First-principles data

At the GGA-PBEsol level, Sn at the Σ9 (221)[1-10] symmetric tilt grain boundary in fcc Rh (one solute atom per 0.87 nm²) (remark: only its sign in r2SCAN was checked against measurements) shows a solute-induced change in the work of separation per solute atom in the Rice-Wang model, solute staying where cleavage leaves it (negative = embrittling) of -0.97 eV.

According to ωB97X-D3(BJ), the TS of the ligand exchange Ti(CH3)Cl3(g) + SiH2Cl2(g) → TiHCl3(g) + SiHCl2CH3(g) (singlet path) has a Ti-C distance (breaking bond) of 2.30 Å, a MBO(Ti–C) for the breaking bond of 0.57, a Si-H distance (breaking bond) of 1.57 Å, a MBO(Si–H) for the breaking bond of 0.55, a distance between the Ti and H atoms of the bond being made of 1.83 Å and a Mayer bond order (MBO) of the Ti–H bond being formed of 0.36.

According to harmonic transition-state theory on rev-vdW-DF2, the reaction Ru(Me-amd)2(CO)2* → Ru(CH3NC(CH3)NCH2)(Me-amd)(CO)2* + H* on Al-terminated RuAl(100) precovered with 1.9 Me-amd per nm² (1.61 nm² cell, Me-amd: N,N'-dimethylacetamidinate) (remark: this method missed its lab check on clean surfaces' barriers; may be too fast, as any rise to the separated fragments isn't counted) has a log10(kf/s⁻¹) at 200 °C of 1.1, a log10(kf/s⁻¹) at 300 °C of 3.3 and a log10(kf/s⁻¹) at 400 °C of 4.8.

According to HSE, Al on Si's site next to Si on Hf's site in HfSiO4 (space group I41/amd) (charge 0, spin 1/2, about C1 symmetry, nucleus: O with 2 Si at 1.64 to 1.93 Å and 1 Hf at 2.19 Å, 2.48 Å from the atom with the most spin) (remark: a lower, rearranged state exists) has a smallest-magnitude principal value of the ¹⁷O hyperfine tensor of -7.34 MHz, an oxygen-17 hyperfine interaction tensor eigenvalue with the middle absolute value of -7.36 MHz, a principal component of A(¹⁷O) with the largest absolute value of -15.2 MHz and a core contribution to the ¹⁷O Fermi contact term of 1.74 MHz.

At the r²SCAN level, an extra Co atom in densified amorphous SiO2 (charge +3, Fermi level at mid-gap, mean over cells' lowest sites) (remark: not checked against measurements; the glass is a bond-switching model; charge or spin leaves the guest in some cells) shows a solution energy relative to bulk Co of 7.61 eV and an E_sol (ref. free Co atom) of 2.98 eV.

At the GGA-PBEsol level, zinc blende GaN with Li on 2.08% of the cation sites and Hf on 4.17% of the cation sites (stress-free, one quasi-random Ga45Hf2LiN48 cell) (remark: not checked against measurements) shows an energy difference from the wurtzite phase, E − E_wurtzite of 21.5 meV per formula unit.

At the RPBE on rescaled r²SCAN geometries level, an unsupported 0.57-nm-thick nanosheet with (110) faces, made of Al2Cu (space group I4/mcm, No. 140) (5 atomic layers, both faces Al-terminated and cut 1.35 Å above the next Al layer, with 4.9 H atoms/nm² adsorbed in an ordered layer on the top face, 300 K, current along [1-1-1]) (remark: not checked against measurements) shows a G_bal/G_bal,clean along the same crystal direction of 0.889.

According to LAK on r²SCAN geometries, InGaZnO4 (R3m) with H on 1% of the O sites (4.9×10²⁰ cm⁻³) (crystal with Ga and Zn in separate layers, periodic array of neutral dopants, site beside 1 Ga and 3 Zn, at the undoped r2SCAN lattice, no spin-orbit coupling) (remark: the same calculation in HSE06 missed its lab check) has a calculated Δ(EC − EV) of the pristine host with the same density n of jellium-compensated electrons of 0.006 eV, an increase in the absorption threshold energy on adding the same number of electrons to the undoped host in jellium of 0.773 eV, a conductivity effective mass of the undoped host with an equal electron concentration in jellium of 0.359 m_e and an unscreened free-carrier plasma energy of the undoped crystal with as many electrons and a uniform neutralising background of 1.37 eV.

According to r²SCAN+rVV10, a bilayer of α-In2Se3-type Al2Te3 (fourfold side down) on α-In2Se3-type Al2Te3 (fourfold side up) midway between AcBbA BaAcB and AcBbA CbBaC stacking (sites lettered from the bottom, anions in capitals) (remark: not checked against measurements) has an energy relative to AcBbA BaAcB stacking of 16.05 meV per unit cell and a van der Waals gap (distance between facing atomic planes) of 3.752 Å.

According to HSE06 ΔSCF on r²SCAN+rVV10 geometries, a Cl atom (in Cl3Hf; bonded to Hf; Cl-Hf 2.35 Å) of reacted HfCl4 (split into Cl3Hf (on Hf and O) and Cl (on Hf)) on pristine surface of amorphous HfO2 (coverage 0.84 per nm²) (remark: its lab check passed, but had no case like this; one small patch, and a learned potential made the glass; other products may be lower) has a BE(Cl 2p3/2) relative to E_vac of the surface prior to adsorption (single-line experimental calibration) of 203.78 eV.

At the rev-vdW-DF2 level, adsorbed CH3NH2 on Si/Ti-terminated Ti5Si3(0001) (remark: this method missed its lab check; the program warned about an electronic state) shows an adsorption energy, with more negative values meaning stronger binding of -1.42 eV and a ΔEf (vs. CH4(g), NH3(g), H2(g)) of -0.38 eV.

According to PBE0-D3(BJ) on r²SCAN+rVV10 geometries, the reaction Ga-O + NH3 → Ga-NH2 + H-O of one molecule with one Ga-O bond in glassy InGaZnO4 (at one 1.85 Å bond picked for a low product, with the attacked Ga bonded to 5 O, and the leaving O to 1 Ga and 2 In at angles of 97° and 150° to the bond) (remark: a learned potential made the glass; the attacked bond doesn't fully break) has a calculated transition-state band gap at Γ of 3.34 eV and a calculated Eg(Γ) of the product cell of 3.41 eV.

According to r²SCAN, a Ga atom (bonded to 4 O; 3.82 Å from the defect) at an O vacancy holding two H (charge 0; as two H on metals; the missing O was bonded to 1 Ga and 2 Zn; nearest metals Ga at 1.8 Å, Zn at 2.0 Å, Zn at 2.1 Å, Zn at 2.8 Å and Zn at 3.7 Å) in amorphous gallium-zinc oxide (1:1 Ga:Zn) (remark: such values missed their lab check; a learned potential made the glass; the sign means little, as η is near 1) has a nuclear quadrupole coupling constant C_Q of ⁷¹Ga of 13.6 MHz and an EFG asymmetry parameter η of 0.95.

At the HSE level, an O vacancy near the interface of monoclinic ZrO2(001) on amorphous SiO2 (1.9 Å into the amorphous SiO2 from interface 2, at a site bonded to 2 Si) (remark: one site in one model; a metastable level; this method missed its lab check) shows a CTL (+1/0) relative to the m-ZrO2 VBM of 1.16 eV, a (+1/0) CTL below the CBM of m-ZrO2 of 4.05 eV, a (+1/0) charge transition level above the VBM of amorphous SiO2 of 1.78 eV and an E_CBM(a-SiO2) − ε(+1/0) of 5.70 eV.

At the transition-state theory on RPBE with r²SCAN+rVV10's prefactor level, a single Cr adatom on Al(100) (remark: the same calculation in r2SCAN+rVV10 missed its lab check on barriers; the prefactor is assumed, and may be tenfold off) shows a surface exchange rate per path for the adatom at 25 °C of 2e+09 s⁻¹, a surface exchange rate per path for the adatom at 100 °C of 9.5e+09 s⁻¹, a surface exchange rate per path for the adatom at 250 °C of 5.5e+10 s⁻¹ and a surface exchange rate per path for the adatom at 400 °C of 1.5e+11 s⁻¹.

According to optB88-vdW//rev-vdW-DF2, Si3H8* dissociation into SiH3SiH2SiH2* and H* on the Si-terminated (112) surface of tetragonal WSi2 with 18.5 preadsorbed W atoms per nm² (1.24 nm² cell) (remark: the same calculation in rev-vdW-DF2 missed its lab check on clean surfaces' barriers; the layer is metastable; no saddle, as the path falls straight to the products; a reactant or product has no intact minimum; further bonds break past the saddle) has a highest energy on the proposed pathway, relative to the vapour-phase reactant of -6.51 eV.

According to HSE06 on r²SCAN geometries, an O atom (bonded to 2 Ga and 2 Zn; 3.25 Å from the defect) at an O vacancy holding one H (charge -1; as H on metal; the missing O was bonded to 2 Ga and 2 Zn; nearest metals Ga at 1.8 Å, Zn at 2.2 Å, Ga at 2.4 Å, Zn at 3.3 Å and Ga at 3.6 Å) in amorphous 1:3:2 indium-gallium-zinc oxide (remark: such values missed their lab check; a learned potential made the glass; metals trap two of the electrons, and in HSE06 such forms are almost never as stable as charge +1) has a ¹⁷O NMR quadrupolar coupling parameter C_Q of 2.04 MHz.

At the r²SCAN level, Mn at the Σ9 (114)[1-10] symmetric tilt grain boundary in fcc Cu (substituting for Cu, 0.92 solute atoms per nm²) (remark: a lower structure may exist) shows a QTAIM (Bader) atomic charge of the Mn solute of 0.76 e and a Mn dopant magnetic moment of 4.06 μ_B.

According to LAK with a full core hole on r²SCAN geometries, an O atom (of a hydroxyl; neighbours Ga at 1.88 Å (which has 4 O), Zn at 2.15 Å (5 O), In at 2.32 Å (6 O); H at 1.023 Å; 1.02 Å from the defect) at interstitial H (charge +1; as a hydroxyl; nearest metals In at 2.5 Å, Ga at 2.6 Å, Zn at 2.6 Å, In at 2.6 Å and In at 2.7 Å) in amorphous 3:1:1 indium-gallium-zinc oxide (remark: such values missed their lab check; a learned potential made the glass) has a chemical shift of the O K absorption edge onset vs. the same atom with the defect absent of 2.02 eV and an O K-edge XAS spectral centroid relative to that of the same atom in the absence of the defect of 1.63 eV.

According to r²SCAN, an In atom (bonded to 5 O at 2.15 to 2.27 Å) in amorphous In-Ga-Zn oxide (In:Ga:Zn = 2:1:2) (defect-free, quenched sample 6) (remark: such values missed their lab check, which had only other elements; a learned potential made the glass) has a ¹¹⁵In quadrupole coupling C_Q (eQV_zz/h) of 196 MHz and an EFG asymmetry parameter η of 0.79.

According to HSE, Al on Zr's site next to interstitial H in monoclinic ZrO2 (space group P21/c) (charge +1, spin 1/2, about C1 symmetry, nucleus: O with 3 Zr at 2.05 to 2.17 Å, 2.67 Å from the atom with the most spin) (remark: a lower, rearranged state exists) has a smallest-magnitude principal value of the ¹⁷O hyperfine tensor of 1.00 MHz, an oxygen-17 hyperfine interaction tensor eigenvalue with the middle absolute value of 1.25 MHz, a principal component of A(¹⁷O) with the largest absolute value of -30.2 MHz and a core contribution to the ¹⁷O Fermi contact term of 8.76 MHz.

According to HISS, chromium replacing hafnium in ordered Hf0.5Zr0.5O2 (space group Pc, No. 7) (net spin 2 μB at charge 0 and 3 μB at charge -1) (remark: such values missed their lab check) has a reorganization energy in charge state 0, from the optimized geometry of charge state -1 of 1.26 eV, a Huang–Rhys factor for lattice relaxation after the charge-state change -1 → 0, evaluated in charge state 0 of 27, an effective vibrational energy ħΩ of the charge 0 state along the 0/-1 configuration coordinate of 42 meV, a reorganization energy in charge state -1, from the optimized geometry of charge state 0 of 1.49 eV, a Huang–Rhys factor for lattice relaxation after the charge-state change 0 → -1, evaluated in charge state -1 of 36 and an effective vibrational energy ħΩ of the charge -1 state along the 0/-1 configuration coordinate of 37 meV.

At the HISS level, gold replacing tin in rutile SnO2 (space group P4_2/mnm, No. 136) (net spin 1 μB at charge 0 and 2 μB at charge -1) (remark: the spin is unsure; such values missed their lab check) shows a vertical photoionization energy for electron emission from charge state -1 of 2.23 eV and a classical (Franck-Condon) emission energy for radiative hole capture at charge -1 of 1.82 eV.

According to r²SCAN+rVV10, non-polar orthorhombic (Pbcn) Hf0.75Zr0.25O2 with Ga on 6.25% of the cation sites and compensating vacancies on 1.56% of the O sites (stress-free, one quasi-random Hf23Zr7Ga2O63 cell) has a volume/cation of 36.02 Å3.